compound & space group & case & theory & result \\
\hline
SrMgCu$_{2}$ & R$\bar{3}$m & - & HSE06 hybrid DFT & electronic DOS in a window of about ±0.2 eV centered on the Fermi energy 0.411 states/eV per atom; average Fermi velocity 8.151 10⁵ m/s; G$_{Hill}$ 16.67 GPa; Young's modulus E in the Hill approximation 43.42 GPa; elastic stiffness c11 73.93 GPa; elastic stiffness c12 39.97 GPa \\
ZrVZn & P4/nmm & under an applied pressure of 2.5 GPa & DFT-LDA & electronic DOS in a window of about ±0.2 eV centered on the Fermi energy 0.905 states/eV per atom \\